Computed values

PBE+D3(BJ) gives LaNbN2Br2 in Pmm2 a lattice constant a of 3.678 Å, a lattice constant b of 4.033 Å, a lattice constant c of 9.126 Å, a density of 5.148 g/cm³ and a mean distance to the nearest neighbour of 2.367 Å.
PBE+U predicts that HgCoMn4O8 in F-43m has a lattice constant a of 8.771 Å.
PBE predicts that ordered CuCl0.5Br0.5 in P3m1 ((0001)-plane biaxial strain: -0.8%) has a lattice constant a of 3.912 Å, a lattice constant c of 19.67 Å, a density of 4.634 g/cm³, a mean distance to the nearest neighbour of 2.383 Å, a shortest distance from Cu to its first shell of neighbours of 2.320 Å and a longest distance from Cu to its first shell of neighbours of 2.482 Å.
PBEsol gives Ti2NbCo4Al5 in Pm ((100)-plane biaxial strain: -0.75%) a lattice constant a of 5.409 Å, a lattice constant b of 3.649 Å, a lattice constant c of 8.478 Å, a density of 5.829 g/cm³, a mean distance to the nearest neighbour of 2.525 Å and a shortest distance from Nb to its first shell of neighbours of 2.597 Å.
PBEsol gives TiV2NbO8 in Pm ((010)-plane biaxial strain: +1%) a lattice constant a of 6.140 Å, a lattice constant b of 3.846 Å, a lattice constant c of 8.651 Å, a density of 3.013 g/cm³, a mean distance to the nearest neighbour of 1.850 Å and a shortest distance from V to its first shell of neighbours of 1.763 Å.
PBEsol predicts that ordered InP0.5Sb0.5 in R-3m ((0001)-plane biaxial strain: +1%) has a lattice constant a of 3.971 Å, a lattice constant c of 20.96 Å, a density of 6.655 g/cm³, a mean distance to the nearest neighbour of 2.813 Å, a shortest distance from P to its first shell of neighbours of 2.738 Å and a longest distance from P to its first shell of neighbours of 2.738 Å.
PBE+D3(BJ) gives PbSiCl6 in C2 (-2.4% uniaxial strain along [100]) a lattice constant a of 6.524 Å, a lattice constant b of 12.15 Å, a lattice constant c of 6.084 Å, a density of 3.343 g/cm³, a mean distance to the nearest neighbour of 2.311 Å and a shortest distance from Cl to its first shell of neighbours of 2.209 Å.
PBEsol predicts that scandium tantalate in P-1 (+1.5% strain applied along the [100] axis) has a lattice constant a of 5.050 Å, a lattice constant b of 5.087 Å, a lattice constant c of 5.181 Å, a density of 7.357 g/cm³, a mean distance to the nearest neighbour of 1.988 Å and a shortest distance from Sc to its first shell of neighbours of 2.073 Å.